DFT results

## a-InGaZnO4 at a low density of 4.75 g/cm³, O atom (bonded to 2 In and 1 Ga; 2.73 Å from the defect) at interstitial H (charge +1; as a hydroxyl; nearest metals Ga at 2.4 Å, Zn at 2.6 Å, Ga at 3.2 Å, In at 3.2 Å and Ga at 3.4 Å)
r²SCAN results
remark: not checked against measurements; a learned potential made the glass; includes a lasting rearrangement of the glass; without the cell's charged background, about 0.2 eV higher per unit of positive charge; with the core hole its sign may differ
initial-state O 1s binding-energy shift (relative to its element's mean in the defect-free film): -0.16 eV
initial-state O 1s binding-energy shift (relative to the same atom without the defect): -0.05 eV